Calculated properties

According to r2SCAN, a two-thirds H-terminated, one-third Br-terminated Si(111) surface held at −1.5% strain has an ionisation energy of 5.14 eV and an electron affinity χ of 4.52 eV.